- tolovkite (IrSbS) (space group P2<sub>1</sub>3): HSE06 with spin-orbit coupling where it matters, averaged at 300 K, over all directions average effective mass of holes with the HSE06 hybrid functional 0.45 mₑ
- Cu<sub>2</sub>MgSnTe<sub>4</sub> (space group I-42m), carriers: holes: HSE06 with spin-orbit coupling where it matters, averaged at 300 K, over all directions average effective mass of holes with the HSE06 hybrid functional 0.47 mₑ
- LaNdSe3 (space group Pnma): HSE06 with spin-orbit coupling where it matters, averaged at 300 K, over all directions (remark: without spin-orbit coupling) average effective mass of holes with the HSE06 hybrid functional 0.71 mₑ
- Ba3Ag2S4 (space group C2/m): HSE06 with spin-orbit coupling where it matters, averaged at 300 K, over all directions average effective mass of holes with the HSE06 hybrid functional 1.18 mₑ
- YCu3Te3 (space group R-3): HSE06 with spin-orbit coupling where it matters, averaged at 300 K, over all directions average effective mass of holes with the HSE06 hybrid functional 0.29 mₑ
- ruarsite (RuAsS) (space group P2<sub>1</sub>/c): HSE06 with spin-orbit coupling where it matters, averaged at 300 K, over all directions average effective mass of holes with the HSE06 hybrid functional 0.71 mₑ
- GaAlAsP (space group R3m): HSE06 with spin-orbit coupling where it matters, averaged at 300 K, over all directions average effective mass of holes with the HSE06 hybrid functional 0.51 mₑ
- AgHg2GaSe4 (space group I-42m): HSE06 with spin-orbit coupling where it matters, averaged at 300 K, over all directions average effective mass of holes with the HSE06 hybrid functional 0.82 mₑ
- Cu<sub>2</sub>InBSe<sub>4</sub> (space group I-4): HSE06 with spin-orbit coupling where it matters, averaged at 300 K, over all directions average effective mass of holes with the HSE06 hybrid functional 0.85 mₑ
- Cu2CdSnSe2S2 (space group C2): HSE06 with spin-orbit coupling where it matters, averaged at 300 K, over all directions average effective mass of holes with the HSE06 hybrid functional 0.87 mₑ
- ThRu<sub>2</sub>P<sub>2</sub> (space group Pnma): HSE06 with spin-orbit coupling where it matters, averaged at 300 K, over all directions average effective mass of holes with the HSE06 hybrid functional 0.77 mₑ
- AgMgGaSe3 (space group Cm): HSE06 with spin-orbit coupling where it matters, averaged at 300 K, over all directions average effective mass of holes with the HSE06 hybrid functional 0.78 mₑ